First-principles data

tetragonal LiPdIn4(101) surface (No. 140) by r2SCAN+rVV10 -> surface energy per unit area 0.9 J/m2
hexagonal ordered LaTe0.25S0.75(10-16) surface (No. 194) by r2SCAN -> surface energy per unit area 0.8 J/m2
triclinic V2Mo13(10-1) surface (No. 2) by r2SCAN -> surface energy per unit area 3.2 J/m2
hexagonal ScNi2Ga(10-13) surface (No. 194), spin polarisation off by r2SCAN -> surface energy per unit area 1.6 J/m2
ScHf3N4 (C2/m), (201) surface by r2SCAN -> surface energy per unit area 2.1 J/m2
Rh3SnBi2 (Cmcm), (100) surface by r2SCAN -> surface energy per unit area 1.0 J/m2
α-Ca(100) surface by r2SCAN+rVV10 -> surface energy per unit area 0.6 J/m2
Hf2Fe7 (C2/m), (20-1) surface by r2SCAN -> surface energy per unit area 2.5 J/m2